Calculated properties

Q: What does DD-PBE0 on HSE06 geometries give for V_In–Zn_In in bixbyite In2O3 (charge -1, spin 1/2, on the In site with 6 O at a mean 2.18 Å and the In site with 6 O at a mean 2.19 Å, about C1 symmetry, nucleus: In with 6 O at 2.14 to 2.35 Å, 3.21 Å from the atom with the most spin)?
A: The quadrupole coupling eQVzz/h of ¹¹⁵In is 178 MHz and the net spin on the atom (in its Voronoi cell) is -0.002 electrons.

Task: estimate the r2SCAN on HSE06 geometries result for W on In's site next to a vacancy of In in InGaZnO4 [P2/m] (Ga and Zn ordered in rows, charge +1, spin 1/2, on the In site with 6 O at a mean 2.19 Å and the In site with 6 O at a mean 2.19 Å, about C1 symmetry, nucleus: In with 6 O at 2.14 to 2.22 Å, 5.06 Å from the atom with the most spin) (remark: the sign means little, as η is near 1).
Answer: quadrupole coupling eQVzz/h of ¹¹⁵In 148 MHz